Calculated properties

## low-density a-InGaZnO4 (ρ = 5.53 g/cm³), O atom (bonded to 2 In, 1 Ga and 1 Zn; 3.88 Å from the defect) at an O vacancy holding one H (charge +1; as H on metal; the missing O was bonded to 2 In and 1 Ga; nearest metals Ga at 2.0 Å, In at 2.1 Å, In at 2.7 Å, Ga at 3.0 Å and Zn at 3.3 Å)
LAK on r²SCAN geometries results
remark: such values missed their lab check; a learned potential made the glass
quadrupole coupling C_Q of ¹⁷O: 2.33 MHz

## OH/NH-covered β-Si3N4(0001), with 6.0 OH nm⁻² and 6.0 NH nm⁻², reaction EtOH → OEt* + H* (by O-H scission, opening one of the surface's Si-N bonds; EtOH = ethanol), 10 Pa gas pressure, 1.50 nm² cell
transition-state theory on optB88-vdW//r²SCAN+rVV10 results
remark: r2SCAN+rVV10 missed its lab check on sticking probabilities; the product can fall back, so it assumes a further step that takes 1 s; the slab has a lower form; with estimated vibrations
log10 of the net rate per site in s⁻¹, ignoring competing reactions (150 °C): -17.4
log10 of the net rate per site in s⁻¹, ignoring competing reactions (250 °C): -16.4
log10 of the net rate per site in s⁻¹, ignoring competing reactions (350 °C): -15.9
log10 of the net rate per site in s⁻¹, ignoring competing reactions (450 °C): -15.5

## gas-phase dissociation Mo(O)MeCl → Mo(O)Me + Cl
PBE0-D3(BJ)//ωB97X-D3(BJ) results
remark: not checked against measurements
bond dissociation energy at 0 K: 4.63 eV

## Ga(C4H10O)Cl3 (solid, SMILES for C4H10O: CCOCC), P21/c molecular solid, 4 f.u. in each primitive cell, hypothetical packing borrowed from the analogous aluminum compound
rev-vdW-DF2 results
remark: this method missed its lab check on differences between like compounds; this functional's sublimation energies depend on the pseudopotentials
static sublimation energy (no vibrations): 91.5 kJ/mol
sublimation enthalpy at 298 K: 87.2 kJ/mol
energy to separate the crystal into unrelaxed molecules: 97.8 kJ/mol
energy change of a free molecule on relaxing from its shape in the crystal: -6.4 kJ/mol

## gas-phase reaction SiCl3(OMe) → SiHCl3 + HCHO
transition-state theory on CCSD(T)//PBE0-D3(BJ) results
remark: not checked against measurements
log10 of the high-pressure rate constant in s⁻¹ (200 °C): -25.8
log10 of the high-pressure rate constant in s⁻¹ (300 °C): -19.1
log10 of the high-pressure rate constant in s⁻¹ (400 °C): -14.3

## the gas-phase dissociative ionization e⁻ + SiH3(NEtMe) → SiH3⁺ + NEtMe + 2 e⁻
r²SCAN-D4//ωB97X-D3(BJ) results
remark: not checked against measurements
thermochemical threshold energy at 0 K: 11.75 eV

## a-InGaZnO (In:Ga:Zn = 3:2:1), O atom (bonded to 2 In, 1 Ga and 1 Zn at 1.88 to 2.27 Å), quenched sample no. 2, free of defects
r2SCAN results
remark: such values missed their lab check; a learned potential made the glass
quadrupole coupling C_Q of ¹⁷O: 4.63 MHz
field-gradient asymmetry η: 0.68

## dissociative (e,2e) reaction of gas-phase YI yielding Y⁺ and atomic I
CCSD(T)//ωB97X-D3(BJ) results
remark: not checked against measurements; includes a large, rough spin-orbit shift; a ground state's spin is unsure
thermochemical threshold energy at 0 K: 9.78 eV

## Ce-doped m-ZrO2 (P21/c), 6.25 cat% Ce, +1% biaxial strain relative to the polar phase's (001) plane, lowest-energy orientation for this phase, one Zr30Ce2O64 SQS cell
PBEsol results
remark: not checked against measurements
energy relative to the polar Pca21 film: -38.9 meV per formula unit

## surface-bound Si3H8 on silicon-terminated Mo3Si(110)
rev-vdW-DF2 results
zero-point energy change on adsorption: 0 eV
net Bader charge on the adsorbate: -0.48 e
work function change on adsorption (one adsorbate per 1.35 nm²): -0.01 eV
highest harmonic wavenumber of the adsorbate: 2120 cm-1

## SiH4 on Mo(111)
detailed balance with unit sticking on rev-vdW-DF2 results
remark: this method missed its lab check on binding energies; some starts fell apart, so it may be short-lived
log10 of the desorption rate constant in s⁻¹ (200 °C): 0.5
log10 of the desorption rate constant in s⁻¹ (300 °C): 3.0
log10 of the desorption rate constant in s⁻¹ (400 °C): 4.7

## Ne–Sb pair (neutral atoms, isolated), CM-frame energies, classical scattering off the repulsive wall of the lowest electronic state found
scalar-relativistic r²SCAN results
remark: not checked against measurements
momentum-transfer cross section (at 100 eV): 3.46 Å²
momentum-transfer cross section (at 300 eV): 2.09 Å²
momentum-transfer cross section (at 1000 eV): 1.02 Å²
momentum-transfer cross section (at 3000 eV): 0.478 Å²

## a-SiC:H with 42 at.% H (modeled as Si40C44H60), reaction Si-Si + NH3 → Si-NH2 + H-Si of one molecule with one Si-Si bond, mean of representative bonds, n = 3
PBE0-D3(BJ) on r²SCAN+rVV10 geometries results
remark: the same calculation in r2SCAN+rVV10 missed its lab check on reaction energies; the glass is a bond-switching model; many such bonds gave no path; at some sites the attacked bond doesn't fully break
reaction energy (from the free gas and the empty glass, negative if favourable): 1.13 eV

## HfO4Zr (Pc, #7), nitrogen substituting for oxygen, alloy with ordered site occupancies, energetically preferred defect structure taken separately for each charge
r2SCAN results
remark: the supercell may bias an open shell's anisotropy; not checked against measurements
lowest principal value of the elastic dipole (positive if it expands the crystal) (charge +2, Fermi level at the valence band top): 4.1 eV
middle principal value of the elastic dipole (positive if it expands the crystal) (charge +2, Fermi level at the valence band top): 7.6 eV
highest principal value of the elastic dipole (positive if it expands the crystal) (charge +2, Fermi level at the valence band top): 14.0 eV

## V–Pb pair (neutral atoms, isolated), zero of energy at infinitely separated atoms, lowest electronic state obtained
scalar-relativistic ωB97M-V results
remark: not checked against measurements; lacks spin-orbit coupling, which matters here
interaction energy (1.6 Å apart): 16.73 eV
interaction energy (1.8 Å apart): 6.880 eV
interaction energy (2 Å apart): 2.212 eV
interaction energy (2.2 Å apart): 0.064 eV
interaction energy (2.4 Å apart): -0.969 eV

## AlAs, arsenic vacancy defect, charge +3, atom: Al with 3 As at 2.39 Å, 3.1 Å from the defect
HSE06 ΔSCF on r²SCAN geometries results
remark: such values missed their lab check, which had only other elements
core-level Al 2p binding-energy shift (relative to the perfect crystal): 1.51 eV